barium silver selenide (BaAgSe2) in P4/nmm, No. 129 | r2SCAN+rVV10 | calculated band gap: 0.00 eV
MoScO4F in C2/m, No. 12 | HSE06 | calculated band gap: 5.26 eV
barium nickel ruthenium oxide (Ba3NiRu2O9) in P-3m1, No. 164 | r2SCAN+U | calculated band gap: 1.18 eV
KHfCO7P in P21, No. 4 | HSE06 | calculated band gap: 6.84 eV
Au2Sb2Te in Cmc21, No. 36 | HSE06 | calculated band gap: 0.00 eV
C26H38N4O8P2 in P-1, No. 2 | HSE06 | calculated band gap: 3.75 eV
calcium lanthanum copper silicide (CaLaCuSi3) in Fmmm, No. 69 | r²SCAN | calculated band gap: 0.00 eV
Nd(HCO2)3 in R3m | HSE06 (remark: 4f levels left out) | calculated band gap: 6.04 eV